Within r²SCAN, La<sub>2</sub>Cu<sub>4</sub>AlSi<sub>3</sub> (P-4m2) is found to have an unscreened Drude plasma energy of 4.60 eV, a lowest principal unscreened plasma frequency of 3.69 eV, a ħω of the lowest plasmon of 14.66 eV, a solar absorptance of an opaque sample of 45 %, a luminous transmittance of a 10 nm thick film of 26 % and a spectral width of the hyperbolic regime of 0.00 eV.
Fe<sub>2</sub>Rh<sub>9</sub>Zn (P4/mmm) was studied in r²SCAN, where its Fe-site V<sub>zz</sub> equals -0.14 ×10²¹ V/m², its EFG asymmetry (Fe) equals 0.00, its Zn-site V<sub>zz</sub> equals 0.46 ×10²¹ V/m², its EFG asymmetry (Zn) equals 0.00, its magnitude of the Zn quadrupole coupling constant equals 1.35 MHz and its highest pure quadrupole resonance frequency of zinc equals 0.404 MHz.
Within r²SCAN, HfNi<sub>4</sub>Sn (F-43m) is found to have a stiffness matrix element C<sub>11</sub> of 270 GPa, a stiffness matrix element C<sub>12</sub> of 147 GPa and a stiffness matrix element C<sub>44</sub> of 92.0 GPa.
Within r²SCAN+rVV10, K<sub>2</sub>P<sub>2</sub>S<sub>6</sub> (Immm) is found to have an electron effective mass along c of 0.53 m_e, an electron m* (∥ a) of 0.61 m_e and an electron m* (∥ b) of 2.3 m_e.